Computed values

Compound; Symmetry; System; Functional; Remark; Isotropic component of the aluminum-27 hyperfine interaction [MHz]; ²⁷Al dipolar hyperfine coupling b (A_∥ = a_iso + 2b) [MHz]
wurtzite AlN; P63mc; Si on Al's site next to a vacancy of Al, charge 0, spin 1, about C1 symmetry, nucleus: Al with 4 N at 1.87 to 1.89 Å, 3.79 Å from the atom with the most spin, mean of 2 alike; HSE06; the isotropic part lacks core polarization; -14.0; 0.55
α-Al₂O₃; R3̄c; N replacing O paired with a Cu interstitial (N_{O}–Cuᵢ), charge +3, spin 3/2, about C1 symmetry, nucleus: Al with 5 O at 1.78 to 2.03 Å, 1 N at 1.99 Å and 1 Cu at 2.28 Å, 1.99 Å from the atom with the most spin; DD-PBE0 on HSE06 geometries; the isotropic part lacks core polarization; -10.5; 1.06